DFT results

At the PET-OMat-S (machine-learned potential) level, a neutral missing silicon atom (v_{Si}) (6-fold site) in GeN₄Si₂ (Imma, No. 74) (28-atom simulation cell, with respect to the elemental phases) shows a defect formation energy of 8.46 eV.
According to rigid-ion Morse (force field), MgO₅SiZn₂ (P4/nmm, No. 129) has a bulk modulus of 153 GPa.
According to GGA-PBEsol, TiV3Co4Si4 (Pm) has a lattice constant a of 5.929 Å, a lattice constant b of 3.557 Å, a lattice constant c of 6.773 Å, a density of 6.379 g/cm³, a mean distance to the nearest neighbour of 2.322 Å and a β of the conventional cell of 90.37 °.
According to GGA-PBE, a neutral indium antisite on the arsenic site (In_{As}) (next to 1 Al and 3 In) in AlAs₃GaIn (P3m1, No. 156) (24-atom simulation cell, with respect to the elemental phases) (remark: doubtful) has a defect formation energy of 2.05 eV.
At the RPBE level, Al₂AuCu(100) surface (P2₁/m, No. 11) (18.6 Å thick film) (remark: doubtful: it includes the strain energy of another functional's geometry) shows a surface energy of 1.12 J/m².
According to GGA-PBE, substitutional zirconium on the yttrium site (Zr_{Y}) in Al₂LaO₆Y (R32, No. 155) (1 of 4 replaced) has a net spin moment of the cell of 0.995 μB.
At the PET-MAD-S 1.6 (machine-learned potential) level, AsGa₄N₃ (P4̄3m, No. 215) shows a bulk modulus of 138 GPa.
At the GGA-PBE level, AlAs₂In₂P (Cm, No. 8) shows a shear modulus (Hill average) of 32.01 GPa, a Young's modulus (Hill average) of 81.32 GPa, a Poisson's ratio (Hill average) of 0.270 and a Vickers hardness (empirical estimate) of 4.833 GPa.
At the GGA-PBEsol level, AsLiSiZr(100) surface (P4/nmm, No. 129) (5.4 Å thick film) shows a surface energy of 1.89 J/m².
At the GGA-PBE level, FeNi(112̄0) surface (P6̄m2, No. 187) (4.9 Å thick film) shows a work function of 3.89 eV.
According to LDA, wurtzite BP(101̄0) surface (13.8 Å thick film) (remark: doubtful: it includes the strain energy of another functional's geometry) has a surface energy of 1.73 J/m².
At the HSE06 level, cubic perovskite SrFeO3 (Pm-3m) shows a largest spin moment on one atom of 3.721 μB. Experimentally, it has an ordered moment of 2.7 μB (cubic perovskite, for Fe, spiral order, near-stoichiometric oxygen).
At the r²SCAN level, B3 OZn shows a bulk modulus of 150 GPa. When OZn (wurtzite, P63mc) is measured, the bulk modulus is 142.4 GPa.
At the GGA-PBEsol level, substitutional bismuth on the ruthenium site (Bi_{Ru}) in pyrite-type RuTe₂ (1 of 8 replaced) shows a substitution energy of 2.73 eV.
At the r2SCAN+D3(BJ) level, Al₂AsIn₂N₃ (Pm, No. 6) shows a theoretical gap between filled and empty levels of 0.000 eV.
At the SevenNet-0 (machine-learned potential) level, AlBiO₆ScTi (R3, No. 146) shows a shear modulus (Hill average) of 47.79 GPa, a Young's modulus (Hill average) of 128.3 GPa, an elastic constant C11 of 218.8 GPa, an elastic constant C12 of 109.0 GPa, an elastic constant C13 of 94.65 GPa and an elastic constant C33 of 193.3 GPa.
According to GGA-PBEsol, the (010) surface of Si4C3Ge (Cm) (8.0 Å film) has a mean distance to the nearest neighbour of 1.917 Å, a distance between the film's outermost nuclei of 8.226 Å and a shortest distance between two atoms of 1.781 Å.
At the r²SCAN level, Al4AsSb3 (Amm2) shows a volume of 27.7 Å³ per atom.
According to GGA-PBE, substitutional bismuth on the selenium site (Bi_{Se}) (next to 2 Hf and 1 Ta) in a sheet of HfSe₄Ta (doped with 4.17% bismuth) (remark: doubtful) has a work function of 4.89 eV.
At the GGA-PBEsol level, BaHfN₂(112̄0) surface (R3m, No. 160) (3.6 Å thick film) shows a surface energy of 0.56 J/m².
At the GGA-PBE level, Ge₅Si(100) surface (I4̄m2, No. 119) (slab thickness 6.0 Å, H-passivated) (remark: doubtful: it includes the strain energy of another functional's geometry) shows a surface energy relative to the bulk and H2 molecules of 0.324 J/m².
According to HSE06@PBE, Al₅As₄GaP₂ (Cm, No. 8) has a theoretical widest gap near the Fermi level of 2.067 eV and a theoretical gap between filled and empty levels of 2.067 eV.
At the HSE06@PBE level, a neutral missing oxygen atom (v_{O}) in tetragonal rutile O₂Sn (24-atom supercell at +3% (001) epitaxial strain) shows a theoretical widest gap near the Fermi level of 1.895 eV and a theoretical gap between filled and empty levels of 1.895 eV. In experiments on undoped O2Sn (rutile, P42/mnm), the band gap is 3.7 eV (0 K).
According to GGA-PBEsol, a neutral Li vacancy in NaLiNb2O6 (R3) (40-atom cell) has a net spin moment of the cell of 0.976 μB and a largest spin moment on one atom of 0.073 μB.
According to GGA-PBEsol, PtSc₂Zn(110) surface (Fm3̄m, No. 225) (6.9 Å thick film) has a mean distance to the nearest neighbour of 2.755 Å, a distance between the film's outermost nuclei of 4.837 Å and a shortest distance between two atoms of 2.612 Å.
At the GGA-PBE level, CoFe₄Mn₂Pt (P4/mmm, No. 123) shows a net moment of 2.17 μB per atom.
At the LDA level, the (0001) surface of Ni3Sn (P63/mmc) (8.4 Å film) (remark: doubtful) shows a density of states within about 0.2 eV of the Fermi level of 0.907 states/eV per atom.
According to r²SCAN, a neutral In vacancy (site 6 of 6) in In6PAs5 (P1) (24-atom cell, from the pure elements) has a defect formation energy of 4.03 eV.
At the GGA-PBE level, CeFeSi(100) surface (P4/nmm, No. 129) (4.0 Å thick film) shows a surface energy of 1.29 J/m².
At the MACE-MPA-0 (machine-learned potential) level, As₂In₆NPSb₂ (P1, No. 1) shows a shear modulus (Hill average) of 21.77 GPa, a Young's modulus (Hill average) of 57.65 GPa, a highest zone-centre vibration of the computed cell of 398.2 cm⁻¹, an energy of mixing from In3PAsSb and In3NAsSb in the Cm structure of 5.280 meV/atom, a Poisson's ratio (Hill average) of 0.324 and a Vickers hardness (empirical estimate) of 3.287 GPa.
According to GGA-PBEsol, Hg₄Te₅Zn(112̄0) surface (R3m, No. 160) (6.8 Å thick film) has an electron affinity of 4.07 eV.
At the GGA-PBEsol level, Al substituting for Si (next to 2 Mo, 5 Si and 3 W) in WMoSi4 (P21/m) (1 in 16) (remark: doubtful) shows a density of states within about 0.4 eV of the Fermi level of 0.176 states/eV per atom.